Calculated properties

## CaGa2Ge2Sr2 (Immm), (010) surface, slab thickness = 11.6 Å
HSE results
work function Φ: 3.4 eV

## Cu4RuY5 (P4/mmm), (101) surface, slab thickness = 10.0 Å
GGA-PBEsol results
work function Φ: 3.5 eV

## AlCa4Zn (P4/mmm), (110) surface, slab thickness = 10.4 Å
WC results
work function Φ: 3.0 eV

## SrMgAg2Ga2 (P-3m1), (11-20) surface, 9.0 Å film
AM05 results
work function Φ: 3.3 eV

## Ir2P2Y (P4/nmm), (100) surface, slab thickness = 8.2 Å
HSE results
work function Φ: 4.3 eV

## CaCu4Mg2, slab cut parallel to the (100) plane, film thickness ~13 Å, plane indexed on the ordered lattice, Ag replacing the outermost Cu atoms
LDA results
work function Φ: 4.2 eV

## CaGe6Ni4 (I-42m), (100) surface, slab thickness = 9.4 Å
r²SCAN results
work function Φ: 4.5 eV

## Sc5In4Ga (P4/mmm), (101) surface, 9.4 Å film
HSEsol results
work function Φ: 3.6 eV

## MoNb2Ti (Fm-3m), (110) surface, slab thickness = 11.3 Å
SG4 results
work function Φ: 4.4 eV

## Hf2S (P63/mmc), (10-11) surface, 8.4 Å film
GGA-PBEsol results
work function Φ: 4.1 eV

## Ga3Hf3NiRh2 (P-62m), (10-10) surface, slab thickness = 12.3 Å
r2SCAN+rVV10 results
work function Φ: 4.1 eV

## AuIn3, slab cut parallel to the (100) plane, ~10 Å thick
GGA-PBEsol results
work function Φ: 4.0 eV